Calculated properties

At the PET-MAD-S 1.6 (machine-learned potential) level, orthorhombic HfTi4W (space group Cmmm, No. 65) shows a transverse sound velocity vt of the polycrystalline aggregate of 2.246 km/s and a Debye temperature from elastic constants of 286.1 K.
According to DFT-PBEsol, the (001) surface plane of monoclinic Zn2ZrF8 (space group C2/m, No. 12) (12.8 Å thick film) has an electron affinity (EA) of 3.61 eV.
At the r2SCAN+D3(BJ) level, monoclinic AlIn2GaSe2S2 (space group Cm, No. 8) (remark: doubtful) shows an average electron effective mass of 0.34 m0.
According to GAM, substitutional Ag on the Cd site (AgCd) in rhombohedral CdInSbS (space group R3m, No. 160) (1/7 substitution) (remark: doubtful) has a substitution energy E_sub of 0.72 eV.
According to r2SCAN+rVV10, the (110) surface of Ni2AgAl3 (space group P4/mmm) (10.2 Å film) has an E_vac − EF of 4.78 eV.
According to DFT-HSE06, Cs2RuO2Cl4 (space group I4/mmm) has a calculated minimum direct energy gap of 3.273 eV and a hole effective mass (harmonic mean over directions) of 4.398 m0.
According to DFT-HSE06, neutral Si on the S site (SiS) (site 2 of 6) in monoclinic Ag2In2SiS6 (space group Cc, No. 9) (44 atoms per supercell) has a maximum atomic displacement in the host lattice of 0.510 angstrom.
At the DFT-HSE06 level, substitutional I on the Te site (ITe) (site 1 of 7) in triclinic HgZn6Te7 (space group P1, No. 1) (1/14 substitution) (remark: doubtful: it includes the strain energy of another functional's geometry) shows a substitution energy E_sub of 1.20 eV.
At the DFT-r2SCAN level, monoclinic SrCaMnBiO6 (space group Cm, No. 8) shows a density ρ of 6.311 g/cc, a mean distance to the closest neighbouring atom of 2.051 angstrom, an a-axis length of 9.691 angstrom, a b of 5.648 angstrom, a length of lattice vector c of 5.703 angstrom and a β angle of the conventional unit cell of 124.7 deg.
At the DFT-HSE06 level, substitutional Se on the Sb site (SeSb) (next to 4 In) in rhombohedral In4AlAs3Sb2 (space group R3m, No. 160) (1/8 substitution) shows a substitution energy E_sub of -0.33 eV.
According to DFT (LDA), monoclinic Sn4Se3STe4 (space group Cm, No. 8) (remark: doubtful: it includes the strain energy of another functional's geometry) has a heat of formation of -0.22 eV/atom.
At the DFT-PBEsol level, orthorhombic MgZr2N3 (space group Pnma, No. 62) shows a volume per atom of 11.4 Å3/atom.
According to DFT-r2SCAN, a neutral Nb vacancy (site 2 of 5) in Nb12Al3Sn (space group Pmmm) (32-atom cell) has an average DOS within approximately ±0.4 eV of the Fermi level of 1.042 states/eV per atom.
According to DFT-HSE06, the (010) surface plane of monoclinic K2PbSn2Se4 (space group C2/m, No. 12) (4.2 Å thick film) has a calculated electronic band gap of 1.70 eV.
At the DFT-HSE06 level, the (110) surface plane of orthorhombic In2AlAs3 (space group C2221, No. 20) (16.9 Å thick film) shows an IP of 5.00 eV.
At the HISS level, the (100) surface plane of monoclinic Ta5Pt (space group C2/m, No. 12) (9.6 Å thick film) (remark: doubtful: the cells may differ in a second way, such as a distortion that only some of them made, so their differences needn't come from the stated change) shows an E_vac − EF of 4.01 eV.
At the DFT-PBEsol level, a (001) slab of BaMg2Au (~13 Å thick, indexed on the ordered crystal's axes, outermost Mg replaced by Cd) shows a calculated electronic band gap of 0.00 eV.
According to DFT-PBEsol, the (110) surface of VMoFe2 (space group P4/mmm) (3.9 Å film) (remark: doubtful) has a calculated electronic band gap of 0.00 eV.
According to DFT-PBEsol, BaCaAu2As2 (space group P-3m1) has a volume per atom of 23.9 Å3/atom.
According to HISS, the (010) surface of Ag2CrGaF8 (space group Cmmm) (3.8 Å film) has an electron affinity (EA) of 3.61 eV.
According to DFT-PBEsol, the (10-10) surface plane of hexagonal Ca3Pd2In3Ge (space group P-62m, No. 189) (13.1 Å thick film) has an E_vac − EF of 3.16 eV.
According to DFT-r2SCAN, substitutional Zn on the vanadium site (Zn_V) in B2 VRu (1/16 substitution) has an average DOS within approximately ±0.4 eV of the Fermi level of 1.273 states/eV per atom.
According to BEEF-vdW, tetragonal HfTaSi (space group P4/mbm, No. 127) has a heat of formation of -0.65 eV/atom.
At the DFT-PBEsol level, substitutional Zn on the Cr site (ZnCr) (site 1 of 2) in rhombohedral MnCr2TiSe6 (space group R3, No. 146) (1/6 substitution) shows a substitution energy E_sub of 0.50 eV.
At the DFT-HSE06 level, substitutional N on the B site (NB) in tetragonal LaMn2BSi2 (space group P4/mmm, No. 123) (1/4 substitution) (remark: doubtful: the cells may be in different spin or electronic states, so their differences needn't come from the stated change) shows a DOS spin polarization near EF of 8.93 %, a total spin moment per cell of 24.3 μB and a max. atomic spin moment ms of 3.357 μB.
According to WC, the (10-10) surface plane of hexagonal Ca2LaGa6 (space group P6/mmm, No. 191) (19.1 Å thick film) (remark: doubtful: it includes the strain energy of another functional's geometry) has a surface formation energy of 1.23 J m⁻².
At the DFT-PBEsol level, Y6RuIn2 (space group P-62m) shows an average DOS within approximately ±0.4 eV of the Fermi level of 1.214 states/eV per atom.
At the r2SCAN+SOC level, the (100) surface plane of orthorhombic Sr3As2 (space group Immm, No. 71) (13.7 Å thick film) (remark: doubtful: it includes the strain energy of another functional's geometry) shows a surface formation energy of 0.77 J m⁻².
At the DFT-r2SCAN level, monoclinic Hf2Te (space group C2/m, No. 12) shows a heat of formation of -0.56 eV/atom.
At the DFT-r2SCAN level, the (11-20) surface plane of trigonal RbLiSnCl6 (space group P312, No. 149) (9.7 Å thick film) shows an IP of 6.88 eV.
At the r2SCAN+rVV10 level, CoFCl (space group P21/m) shows a max. atomic spin moment ms of 2.632 μB.
According to DFT-r2SCAN, the (010) surface plane of orthorhombic CuBiS2 (space group Fdd2, No. 43) (9.7 Å thick film) (remark: doubtful: the cells may differ in a second way, such as a distortion that only some of them made, so their differences needn't come from the stated change) has a surface formation energy of 0.15 J m⁻².